DFT results

B1 magnesium oxide, substitutional Cu on the Mg site (CuMg), charge 0, spin 1/2, about D4h symmetry, nucleus: Mg with 6 O at 2.06 to 2.11 Å, 4.22 Å from the atom with the most spin, mean of 4 alike by hybrid DFT (HSE06) (remark: the isotropic part lacks core polarization) -> magnesium-25 hyperfine interaction along the principal axis of weakest coupling -0.30 MHz, ²⁵Mg principal hyperfine coupling constant of intermediate magnitude -0.30 MHz, ²⁵Mg principal hyperfine coupling constant of largest magnitude -0.67 MHz